First-principles data

With r2SCAN, we obtain for tetragonal AuBaNiP (P4/nmm, No. 129) a n(P 3p) per atom summed over filled states of 4.2 and a P 3p-band center vs. EF (occupied states) of -3.86 eV.
Calculations on monoclinic FeKMgO8P2 (P21/c, No. 14) with r2SCAN+U yield a n(K 3p) per atom summed over filled states of 6.0, a barycentre of the filled part of the K 3p band referenced to the valence band edge Ev of -11.14 eV, a n(Fe 3d) per atom summed over filled states of 5.6, a barycentre of the filled part of the Fe 3d band referenced to the valence band edge Ev of -5.61 eV, a n(P 3p) per atom summed over filled states of 1.0 and a barycentre of the filled part of the P 3p band referenced to the valence band edge Ev of -5.01 eV.
With r2SCAN+rVV10, we obtain for triclinic C13H10CrO5S (P-1, No. 2) a n(O 2p) per atom summed over filled states of 4.4, a barycentre of the filled part of the O 2p band referenced to the valence band edge Ev of -6.25 eV, a n(S 3p) per atom summed over filled states of 3.7 and a barycentre of the filled part of the S 3p band referenced to the valence band edge Ev of -4.00 eV.
With r2SCAN, we obtain for tetragonal AuCIrSr2 (P4/mmm, No. 123) a n(Ir 5d) per atom summed over filled states of 8.0, an Ir 5d-band center vs. EF (occupied states) of -2.53 eV, a n(Au 5d) per atom summed over filled states of 9.9, an Au 5d-band center vs. EF (occupied states) of -4.29 eV, a n(C 2p) per atom summed over filled states of 3.6 and a C 2p-band center vs. EF (occupied states) of -3.21 eV.
With r2SCAN, we obtain for Y2Pd3Ga9 (C2/c) a n(Ga 4p) per atom summed over filled states of 2.1 and a Ga 4p-band center vs. EF (occupied states) of -4.28 eV.
Calculations on Ra3Sb2S8 (P-3m1) with r2SCAN+rVV10 yield a n(Sb 5s) per atom summed over filled states of 1.3, a barycentre of the filled part of the Sb 5s band referenced to the valence band edge Ev of -10.73 eV, a n(Sb 5p) per atom summed over filled states of 2.5, a n(S 3p) per atom summed over filled states of 4.9 and a barycentre of the filled part of the S 3p band referenced to the valence band edge Ev of -1.71 eV.
With r2SCAN, we obtain for HgV2O6 (Pbca) a n(Hg 5d) per atom summed over filled states of 9.7, a barycentre of the filled part of the Hg 5d band referenced to the valence band edge Ev of -4.84 eV, a n(V 3d) per atom summed over filled states of 2.9, a barycentre of the filled part of the V 3d band referenced to the valence band edge Ev of -3.40 eV, a n(O 2p) per atom summed over filled states of 4.8 and a barycentre of the filled part of the O 2p band referenced to the valence band edge Ev of -2.58 eV.
Calculations on V6GaSi (Pm-3) with r2SCAN yield a n(Si 3p) per atom summed over filled states of 3.2 and a Si 3p-band center vs. EF (occupied states) of -3.58 eV.
Calculations on orthorhombic AsLaS (Pnma, No. 62) with r2SCAN yield a n(La 5d) per atom summed over filled states of 1.9, a n(La 4f) per atom summed over filled states of 0.2, a barycentre of the filled part of the La 4f band referenced to the valence band edge Ev of -1.83 eV, a n(As 4s) per atom summed over filled states of 1.7, a barycentre of the filled part of the As 4s band referenced to the valence band edge Ev of -10.27 eV and a n(As 4p) per atom summed over filled states of 3.4.
With r2SCAN, we obtain for rhombohedral Li2O6TeZr (R3, No. 146) a n(O 2p) per atom summed over filled states of 5.1 and a barycentre of the filled part of the O 2p band referenced to the valence band edge Ev of -1.90 eV.
Calculations on Pb2HgCrO6 (P-1) with r2SCAN+rVV10 yield a n(Cr 3d) per atom summed over filled states of 3.9, a barycentre of the filled part of the Cr 3d band referenced to the valence band edge Ev of -4.48 eV, a n(O 2p) per atom summed over filled states of 4.8 and a barycentre of the filled part of the O 2p band referenced to the valence band edge Ev of -2.82 eV.
With r2SCAN+rVV10, we obtain for orthorhombic ErISe (Pmmn, No. 59) a n(Er 5d) per atom summed over filled states of 1.8, a n(Se 4p) per atom summed over filled states of 4.7, a barycentre of the filled part of the Se 4p band referenced to the valence band edge Ev of -1.83 eV, a n(I 5p) per atom summed over filled states of 5.3 and a barycentre of the filled part of the I 5p band referenced to the valence band edge Ev of -1.54 eV.
Calculations on monoclinic Br8ClPa2 (C2/m, No. 12) with r2SCAN+rVV10 yield a n(Pa 6d) per atom summed over filled states of 2.4, a n(Pa 5f) per atom summed over filled states of 1.7, a barycentre of the filled part of the Pa 5f band referenced to the valence band edge Ev of -2.04 eV, a n(Br 4p) per atom summed over filled states of 5.1, a barycentre of the filled part of the Br 4p band referenced to the valence band edge Ev of -3.14 eV and a n(Cl 3p) per atom summed over filled states of 5.3.
Calculations on Sr2MgRh4As3 (P-4m2) with r2SCAN yield a n(Rh 4d) per atom summed over filled states of 8.6, a Rh 4d-band center vs. EF (occupied states) of -2.55 eV, a n(As 4s) per atom summed over filled states of 1.6, an As 4s-band center vs. EF (occupied states) of -11.82 eV, a n(As 4p) per atom summed over filled states of 3.8 and an As 4p-band center vs. EF (occupied states) of -4.11 eV.
Calculations on monoclinic Ba2IrO6Pd (C2/m, No. 12) with r2SCAN yield a n(Ba 5p) per atom summed over filled states of 5.9, a barycentre of the filled part of the Ba 5p band referenced to the valence band edge Ev of -12.14 eV, a n(Pd 4d) per atom summed over filled states of 8.0, a barycentre of the filled part of the Pd 4d band referenced to the valence band edge Ev of -4.63 eV, a n(Ir 5d) per atom summed over filled states of 6.6 and a barycentre of the filled part of the Ir 5d band referenced to the valence band edge Ev of -3.78 eV.
Calculations on tetragonal InPt2Rh (I-4m2, No. 119) with r2SCAN yield a n(Pt 5d) per atom summed over filled states of 9.0, a Pt 5d-band center vs. EF (occupied states) of -3.30 eV, a n(Rh 4d) per atom summed over filled states of 8.4, a Rh 4d-band center vs. EF (occupied states) of -2.23 eV, a n(In 5s) per atom summed over filled states of 1.1 and an In 5s-band center vs. EF (occupied states) of -6.75 eV.
With r2SCAN, we obtain for tetragonal Al2CoIr2PdTi2 (P-4m2, No. 115) a n(Ti 3d) per atom summed over filled states of 2.8, a Ti 3d-band center vs. EF (occupied states) of -2.93 eV, a n(Co 3d) per atom summed over filled states of 7.8, a Co 3d-band center vs. EF (occupied states) of -2.54 eV, a n(Ir 5d) per atom summed over filled states of 8.1 and an Ir 5d-band center vs. EF (occupied states) of -3.64 eV.
Calculations on hexagonal AuCaLa (P-62m, No. 189) with r2SCAN yield a n(La 5d) per atom summed over filled states of 2.5, a La 5d-band center vs. EF (occupied states) of -1.38 eV, a n(La 4f) per atom summed over filled states of 0.1, a La 4f-band center vs. EF (occupied states) of -1.50 eV, a n(Au 5d) per atom summed over filled states of 9.7 and an Au 5d-band center vs. EF (occupied states) of -4.79 eV.
With r2SCAN, we obtain for Ba5Ag2AuO (Cmc21) a n(Ba 5p) per atom summed over filled states of 5.9, a Ba 5p-band center vs. EF (occupied states) of -14.34 eV, a n(Ag 4d) per atom summed over filled states of 9.9, an Ag 4d-band center vs. EF (occupied states) of -4.87 eV, a n(Au 5d) per atom summed over filled states of 9.8 and an Au 5d-band center vs. EF (occupied states) of -4.88 eV.
With r2SCAN, we obtain for monoclinic Ba3F8 (Cm, No. 8) a n(Ba 5p) per atom summed over filled states of 5.9, a barycentre of the filled part of the Ba 5p band referenced to the valence band edge Ev of -8.49 eV, a n(F 2p) per atom summed over filled states of 5.6 and a barycentre of the filled part of the F 2p band referenced to the valence band edge Ev of -1.25 eV.
With r2SCAN, we obtain for monoclinic GaNi6Rh (C2/m, No. 12) a n(Ga 4p) per atom summed over filled states of 2.7 and a Ga 4p-band center vs. EF (occupied states) of -4.36 eV.
Calculations on hexagonal Ge2PdY6 (P-62m, No. 189) with r2SCAN yield a n(Y 4d) per atom summed over filled states of 2.0, an Y 4d-band center vs. EF (occupied states) of -1.50 eV, a n(Pd 4d) per atom summed over filled states of 9.2, a Pd 4d-band center vs. EF (occupied states) of -3.46 eV, a n(Ge 4s) per atom summed over filled states of 1.4 and a Ge 4s-band center vs. EF (occupied states) of -8.15 eV.
Calculations on cubic GdLiPt4 (F-43m, No. 216) with r2SCAN yield a n(Gd 5d) per atom summed over filled states of 2.1, a Gd 5d-band center vs. EF (occupied states) of -3.26 eV, a n(Gd 4f) per atom summed over filled states of 7.1, a Gd 4f-band center vs. EF (occupied states) of -5.42 eV, a n(Pt 5d) per atom summed over filled states of 9.0 and a Pt 5d-band center vs. EF (occupied states) of -3.54 eV.
Calculations on orthorhombic La6PdZn5 (Cmmm, No. 65) with r2SCAN yield a n(La 5d) per atom summed over filled states of 2.5, a La 5d-band center vs. EF (occupied states) of -1.70 eV, a n(La 4f) per atom summed over filled states of 0.2, a La 4f-band center vs. EF (occupied states) of -1.13 eV, a n(Pd 4d) per atom summed over filled states of 9.2 and a Pd 4d-band center vs. EF (occupied states) of -3.18 eV.